compound & system & theory & mean static permittivity (at fixed strain) & static permittivity along the long axis a (at fixed strain) & static permittivity along b (at fixed strain) & static permittivity along the polar axis c (at fixed strain) \\
\hline
cation-codoped polar orthorhombic HfO2 containing Y (6.25% of cation sites) and V (6.25% of cation sites) & zero pressure, one Hf28Y2V2O64 SQS & DFT-PBEsol & 27.2 & 27.2 & 27.2 & 27.2 \\
cation-codoped polar orthorhombic HfO2 containing Ca (3.12% of cation sites) and W (3.12% of cation sites) & zero pressure, one Hf30CaWO64 SQS & DFT (LDA) & 21.7 & 19.6 & 23.9 & 21.6 \\
cation-codoped polar orthorhombic ZrO2 containing La (3.12% of cation sites) and V (3.12% of cation sites) & zero pressure, one Zr30LaVO64 SQS & DFT-PBEsol & 30.3 & 25.3 & 33.1 & 32.5 \\